Computed values

An O atom (bonded to 1 In, 1 Ga and 1 Zn; 2.62 Å from the defect) at interstitial H (charge +1; as a hydroxyl; nearest metals In at 2.3 Å, In at 2.5 Å, In at 2.6 Å, Zn at 2.7 Å and In at 2.8 Å) in In-Ga-Zn oxide (amorphous, 3:2:1 metal atomic ratio) was studied in r2SCAN (remark: such values missed their lab check; a learned potential made the glass), where its quadrupole coupling C_Q of ¹⁷O equals 5.02 MHz and its field-gradient asymmetry η equals 0.55.
Within HSE06 on r²SCAN geometries, an O atom (bonded to 3 In; 2.96 Å from the defect) at an O vacancy (charge +2; the missing O was bonded to 3 In and 1 Ga; nearest metals In at 2.1 Å, In at 2.2 Å, In at 2.6 Å, Ga at 2.6 Å and In at 3.6 Å) in amorphous ternary oxide containing indium and gallium in a mole ratio of 3 to 1 (remark: such values missed their lab check; a learned potential made the glass) is found to have a quadrupole coupling C_Q of ¹⁷O of 6.05 MHz.
An O atom (bonded to 1 In and 2 Ga; 3.48 Å from the defect) at interstitial H (charge -1; as a hydroxyl; nearest metals Ga at 2.4 Å, In at 2.7 Å, Ga at 3.0 Å, Ga at 3.3 Å and Ga at 3.4 Å) in In-Ga-Zn oxide (amorphous, 1:4:1 metal atomic ratio) was studied in LAK on r²SCAN geometries (remark: such values missed their lab check; a learned potential made the glass; metals trap two of the electrons, and in HSE06 such forms are almost never as stable as charge +1; includes a lasting rearrangement of the glass), where its quadrupole coupling C_Q of ¹⁷O equals 5.44 MHz.
Within LAK on r²SCAN geometries, an O atom (bonded to 2 In and 2 Zn; 2.44 Å from the defect) at an O vacancy (charge +2; the missing O was bonded to 1 In and 3 Zn; nearest metals Zn at 2.3 Å, In at 2.4 Å, Zn at 2.8 Å, Zn at 2.9 Å and Zn at 3.0 Å) in amorphous ternary oxide containing indium and zinc in a mole ratio of 1 to 2 (remark: such values missed their lab check; a learned potential made the glass) is found to have a quadrupole coupling C_Q of ¹⁷O of -4.28 MHz.
Within LAK on r²SCAN geometries, an O atom (bonded to 2 In and 1 Ga; 3.79 Å from the defect) at interstitial H (charge -1; as H on metal; nearest metals Zn at 1.8 Å, In at 1.8 Å, Zn at 3.2 Å, Ga at 3.4 Å and Ga at 3.7 Å) in In-Ga-Zn oxide (amorphous, 4:1:1 metal atomic ratio) (remark: such values missed their lab check; a learned potential made the glass; usually not the lowest form at this charge; includes a lasting rearrangement of the glass) is found to have a quadrupole coupling C_Q of ¹⁷O of 4.07 MHz.
Within LAK on r²SCAN geometries, an O atom (bonded to 3 In and 1 Zn at 1.90 to 2.40 Å) in In-Ga-Zn oxide (amorphous, 5:1:6 metal atomic ratio) (undefected host, quenched structure no. 7) (remark: such values missed their lab check; a learned potential made the glass) is found to have a quadrupole coupling C_Q of ¹⁷O of 2.79 MHz.
An O atom (bonded to 4 Zn; 3.42 Å from the defect) at an O vacancy holding two H (charge 0; as two H on metals; the missing O was bonded to 1 Ga and 3 Zn; nearest metals Zn at 1.6 Å, Ga at 2.0 Å, Zn at 2.2 Å, Zn at 2.3 Å and Ga at 3.3 Å) in amorphous Ga-Zn oxide (Ga:Zn = 1:5) was studied in HSE06 on r²SCAN geometries (remark: such values missed their lab check; a learned potential made the glass), where its quadrupole coupling C_Q of ¹⁷O equals 1.72 MHz.
An O atom (bonded to 3 Ga and 1 Zn; 2.91 Å from the defect) at an O vacancy (charge +2; the missing O was bonded to 2 Ga and 1 Zn; nearest metals Zn at 2.8 Å, Ga at 2.9 Å, Ga at 3.0 Å, Zn at 3.0 Å and Ga at 3.3 Å) in amorphous Ga-Zn oxide (Ga:Zn = 1:2) was studied in r2SCAN (remark: such values missed their lab check; a learned potential made the glass; includes a lasting rearrangement of the glass), where its quadrupole coupling C_Q of ¹⁷O equals -2.14 MHz and its field-gradient asymmetry η equals 0.67.
Within HSE06 on r²SCAN geometries, an O atom (bonded to 4 In; 2.37 Å from the defect) at an O vacancy holding one H (charge +1; as H on metal; the missing O was bonded to 3 In and 1 Ga; nearest metals In at 2.5 Å, In at 2.5 Å, In at 2.7 Å, Ga at 2.7 Å and In at 3.0 Å) in amorphous ternary oxide containing indium and gallium in a mole ratio of 1 to 1 (remark: such values missed their lab check; a learned potential made the glass; includes a lasting rearrangement of the glass) is found to have a quadrupole coupling C_Q of ¹⁷O of -2.53 MHz.
Within LAK on r²SCAN geometries, an O atom (bonded to 3 Ga; 2.99 Å from the defect) at an O vacancy with one H 4.3 Å away (charge +1; as H on metal; the missing O was bonded to 1 In and 2 Ga; the metals nearest to the vacant site are Ga at 1.9 Å, In at 2.0 Å, Ga at 2.3 Å, In at 2.9 Å and Ga at 3.5 Å) in amorphous In-Ga oxide (In:Ga = 1:2) (remark: such values missed their lab check; a learned potential made the glass) is found to have a quadrupole coupling C_Q of ¹⁷O of 4.94 MHz.
Within LAK on r²SCAN geometries, an O atom (bonded to 1 In, 2 Ga and 1 Zn at 1.93 to 2.18 Å) in In-Ga-Zn oxide (amorphous, 2:1:3 metal atomic ratio) (undefected host, quenched structure no. 4) (remark: such values missed their lab check; a learned potential made the glass) is found to have a quadrupole coupling C_Q of ¹⁷O of -2.11 MHz.
Within LAK on r²SCAN geometries, an O atom (bonded to 2 Ga and 1 Zn; 2.83 Å from the defect) at interstitial H (charge -1; as a hydroxyl; nearest metals Ga at 2.4 Å, Zn at 2.7 Å, Ga at 2.8 Å, Ga at 3.0 Å and Ga at 3.0 Å) in amorphous ternary oxide containing gallium and zinc in a mole ratio of 2 to 1 (remark: such values missed their lab check; a learned potential made the glass; metals trap two of the electrons) is found to have a quadrupole coupling C_Q of ¹⁷O of 5.29 MHz.